Calculated properties

## SiO2(110) [I-42d]/rhombohedral GeSb2Te4(0001)
r2SCAN+rVV10 with HSE06 band edges results
remark: this method missed its lab check
conduction band offset ΔEc (positive if lower in the substrate): 3.51 eV

## Fm-3m NaCl(110) on Pnma Bi2S3(100)
r2SCAN+rVV10 with HSE06 band edges results
conduction band offset ΔEc (positive if lower in the substrate): 3.53 eV

## orthorhombic Bi2O2S(021)/tetragonal K2PdCl4(100)
r2SCAN+rVV10 with HSE06 band edges results
remark: this method missed its lab check
conduction band offset ΔEc (positive if lower in the substrate): -0.66 eV

## tetragonal MgSiAs2(001)/cubic AlAs(100), fit 2
HSE06 results
remark: not checked against measurements
conduction band offset ΔEc (positive if lower in the substrate): 0.03 eV